{"compound": "Li1 Np1 Sb2", "space_group": "P4/nmm, No. 129", "method": "the free ion's multiplets", "μ_eff (free f ion, 300 K) [Bohr magnetons]": 2.9}